reaction Ru(CH2CHCH2)2(cod)* → Ru(CH2CHCH2)(CH2CCH2)(cod)* + H* on Ru(0001) precovered with 10.1 H per nm², 1.59 nm² cell, cod: 1,5-cyclooctadiene
functional: rev-vdW-DF2
remark: this method missed its lab check on clean surfaces' barriers; the search may have missed a lower arrangement of the layer
energy barrier for the surface reaction from the adsorbed initial state: 0.84 eV

Rh(acac)(CO)2(a) → Rh(CH3C(O)CHC(CH2)O)(CO)2(a) + H(a) over Rh(211) with 5.6 nm⁻² of preadsorbed Al, 1.78 nm² cell, acac: acetylacetonate
functional: RPBE//rev-vdW-DF2
remark: it may split as it lands
energy barrier for the surface reaction from the adsorbed initial state: 1.40 eV

cleavage of the ring–SiH bond in cyclo[CH(SiH)CHCHCHCH]*, giving (Cp)* and SiH*, on the (110) face of the tetragonal phase of MoSi2 terminated by Mo/Si
functional: rev-vdW-DF2
remark: this method missed its lab check
energy barrier for the surface reaction from the adsorbed initial state: 0.73 eV

reaction Ir(EtCp)(cod)* → Ir(cod)* + (EtCp)* on Ir(211) precovered with 1.1 (EtCp) per nm², 1.82 nm² cell, cod: 1,5-cyclooctadiene
functional: RPBE//rev-vdW-DF2
remark: the layer rearranges into a higher form than its reference, and a lower one may exist; an adsorbate's ring lies on the surface, and has nearly left its metal; the barrier may be far too high, as the path may not begin at the reactant's lowest pose; the search may have missed a lower arrangement of the layer; the path may rise further; only an estimate, as no saddle converged; the reactant is unbound in this method, so this means little
energy barrier for the surface reaction from the adsorbed initial state: 1.24 eV

reaction Mo(PhEt)2* → Mo(PhEt)* + PhEt* on Mo(111), PhEt: ethylbenzene
functional: RPBE//rev-vdW-DF2
remark: an adsorbate's ring lies on the surface, and has nearly left its metal; the reactant is unbound in this method, so this means little
energy barrier for the surface reaction from the adsorbed initial state: 0.05 eV

dissociation of adsorbed CH3CNCH2 into adsorbed CH3C and CH2N on the (101) surface of θ-CuAl2, Al/Cu-terminated
functional: RPBE//rev-vdW-DF2
energy barrier for the surface reaction from the adsorbed initial state: 1.59 eV

elementary step CH2C(CH)CH2* → CH2C(C)CH2* + H* on the Al/Cu-terminated η2-CuAl(001) surface, with cell axes ordered b < c < a
functional: RPBE//rev-vdW-DF2
energy barrier for the surface reaction from the adsorbed initial state: 1.62 eV

the reaction Ru(PF3)3* → Ru(PF3)2* + PF3* on Al/Ru-terminated RuAl(110)
functional: RPBE//rev-vdW-DF2
energy barrier for the surface reaction from the adsorbed initial state: 0.06 eV

reaction HfH(cyclo[CCHCHCHCH])(NH)Cl* → HfH(cyclo[CCHCHCHCH])(NH)* + Cl* on Hf/N-terminated HfN(100)
functional: RPBE//rev-vdW-DF2
energy barrier for the surface reaction from the adsorbed initial state: 0.06 eV

cleavage of one Al–CH3CH(CH2)CH3 bond in adsorbed Al(CH3CH(CH2)CH3)3 to give Al(CH3CH(CH2)CH3)2* + CH3CH(CH2)CH3* on the mixed-terminated (Al/Ni) NiAl(110) slab precovered by 6.1 Cl atoms per nm², cell cross-section 1.64 nm^2
functional: r2SCAN+rVV10//rev-vdW-DF2
remark: the same calculation in rev-vdW-DF2 missed its lab check on clean surfaces' barriers; the layer rearranges into a higher form than its reference, and a lower one may exist; an adsorbed state may be short-lived; it may split as it lands; the saddle has no imaginary mode on a rigid slab; the search may have missed a lower arrangement of the layer; the saddle is mainly another motion than the bond's breaking
energy barrier for the surface reaction from the adsorbed initial state: 0.25 eV

reaction Zr(CH3)2Cp2* → Zr(CH2)(CH3)Cp2* + H* on Al-terminated D023-ZrAl3(110)
functional: optB88-vdW//rev-vdW-DF2
remark: the same calculation in rev-vdW-DF2 missed its lab check; the barrier may be too low, as DFT didn't follow the whole path
energy barrier for the surface reaction from the adsorbed initial state: 0.94 eV
transition-state energy relative to the gas-phase reactant: 0.11 eV

elementary step CH3NC(CH3)NCH2* → CH3NC(CH3)NCH* + H* at the Co/Si-terminated (110) surface of CoSi2
functional: RPBE//rev-vdW-DF2
energy barrier for the surface reaction from the adsorbed initial state: 1.03 eV
transition-state energy relative to the gas-phase reactant: -1.01 eV

CHNH2* → CNH2* + H* on Pt(111)
functional: r2SCAN+rVV10//rev-vdW-DF2
remark: the same calculation in rev-vdW-DF2 missed its lab check
energy barrier for the surface reaction from the adsorbed initial state: 0.77 eV

reaction Co(iPr-amd)2* → Co(CH3CH(CH2)NC(CH3)NCH(CH3)CH3)(iPr-amd)* + H* on Co/Si-terminated CoSi(100) precovered with 10.2 H per nm², 1.56 nm² cell, iPr-amd: N,N'-diisopropylacetamidinate
functional: RPBE//rev-vdW-DF2
remark: close to its periodic image, so may depend on the cell's size; may be bound too weakly, as this method favours another spin; the reactant is unbound in this method, so this means little
energy barrier for the surface reaction from the adsorbed initial state: 0.82 eV

N,N'-dimethylacetamidinate detachment from adsorbed Al(Me-amd)Cl2 on aluminum-terminated Ni2Al3(10-11), leaving AlCl2* and Me-amd*, Me-amd: N,N'-dimethylacetamidinate
functional: r2SCAN+rVV10//rev-vdW-DF2
remark: the same calculation in rev-vdW-DF2 missed its lab check; the barrier may be far too high, as the path may not begin at the reactant's lowest pose
energy barrier for the surface reaction from the adsorbed initial state: 0.67 eV
transition-state energy relative to the gas-phase reactant: -2.21 eV

cleavage of Si3H8* into SiH3SiH2SiH2* + H* on a Mo3Si(110) slab terminated by Si and pre-covered by 3.7 PF3 per nm², cell cross-section 1.35 nm^2
functional: rev-vdW-DF2
remark: this method missed its lab check on clean surfaces' barriers; the layer rearranges into a higher form than its reference, and a lower one may exist
energy barrier for the surface reaction from the adsorbed initial state: 0.12 eV
reverse activation energy relative to the separately adsorbed products: 0.37 eV
transition-state energy relative to the gas-phase reactant: -1.29 eV
transition-state energy relative to that on the clean surface, both referenced to the gas phase: 0.70 eV

reaction SiH4* → SiH3* + H* on Si-terminated IrSi(011) (axes b < a < c) precovered with 2.5 CH2CHCH2 per nm², cell cross-section 1.57 nm^2
functional: r2SCAN+rVV10//rev-vdW-DF2
remark: the same calculation in rev-vdW-DF2 missed its lab check on clean surfaces' barriers; the top lies below the separated reactants or products
energy barrier for the surface reaction from the adsorbed initial state: -0.01 eV
reverse activation energy relative to the separately adsorbed products: 2.35 eV

ring opening of adsorbed cyclo[C(CH3)N(CH3)SiHN(CH3)] to SiHN(C(CH3)(NCH3))(CH3)* on Ni(111)
functional: rev-vdW-DF2
remark: this method missed its lab check; a lower path, on which other bonds change too, may exist
energy barrier for the surface reaction from the adsorbed initial state: 0.23 eV

reaction CH3NC* → CH3N* + C* on Sc/Si-terminated ScSi(010) (axes c < a < b)
functional: RPBE//rev-vdW-DF2
energy barrier for the surface reaction from the adsorbed initial state: 1.28 eV

the reaction TiCpCl2* → TiCl2* + (Cp)* on Si-terminated TiSi(210) (axes b < c < a)
functional: r2SCAN+rVV10//rev-vdW-DF2
remark: the same calculation in rev-vdW-DF2 missed its lab check; DFT didn't follow the whole path
energy barrier for the surface reaction from the adsorbed initial state: 1.23 eV

reaction C2* → 2 C* on Al/Co-terminated CoAl(110) precovered with 3.3 I per nm², cell cross-section 0.91 nm^2
functional: rev-vdW-DF2
remark: this method missed its lab check on clean surfaces' barriers; the barrier may be too high, as the path starts above the reactants' lowest state; the saddle has no imaginary mode on a rigid slab; the surface itself rearranges
energy barrier for the surface reaction from the adsorbed initial state: 1.86 eV
reverse activation energy relative to the separately adsorbed products: 2.09 eV
transition-state energy relative to that on the clean surface, both referenced to the gas phase: 0.56 eV

the reaction Pt(CH3)3(Cp)* → Pt(CH3)2(Cp)* + CH3* on Si-terminated PtSi(011) (axes b < a < c) precovered with 17.7 Pt per nm², 1.58 nm² cell
functional: optB88-vdW//rev-vdW-DF2
remark: the same calculation in rev-vdW-DF2 missed its lab check on clean surfaces' barriers; an adsorbed state may be short-lived; the barrier may be far too high, as the path may not begin at the reactant's lowest pose
energy barrier for the surface reaction from the adsorbed initial state: 1.00 eV

the reaction SiH4* → SiH3* + H* on Si/Ti-terminated C54-TiSi2(131) (axes a < b < c)
functional: optB88-vdW//rev-vdW-DF2
remark: the same calculation in rev-vdW-DF2 missed its lab check
energy barrier for the surface reaction from the adsorbed initial state: 0.09 eV
transition-state energy relative to the gas-phase reactant: -0.92 eV